Si5GeSn4 in I-4m2, at 4 GPa
functional: GGA-PBEsol
remark: without LO-TO splitting
top zone-centre optical mode: 380 cm⁻¹

half-Heusler HfIrSb in F4̄3m
functional: DD-RSH-CAM
calculated minimum direct energy gap: 1.612 eV

AlPS₃Se in P1, -0.8% biaxial strain in the (001) plane
functional: MS-PBEl
average volume per atom: 25 Å³/atom

Sr2CoAuP2 in P-6m2
functional: HISS
remark: doubtful
average volume per atom: 22 Å³/atom

orthorhombic Bi₂SiO₅ in Cmc2₁, -3% uniaxial strain along [100], other dimensions held
functional: r²SCAN
lowest optical-branch frequency at the BZ center (negative for an imaginary mode): 60.42 cm⁻¹
one-third of the trace of the high-frequency dielectric tensor: 4.635
mean long-wavelength refractive index: 2.153

InGa4AlSb6 in P3m1
functional: r²SCAN
average volume per atom: 30 Å³/atom

SrZn2O3 in Cmmm
functional: GGA-PBEsol
average volume per atom: 14 Å³/atom

BaSrI₂Br₂ in Pmn2₁
functional: r2SCAN+D3(BJ)
hole effective mass (harmonic mean over directions): 0.921 m_0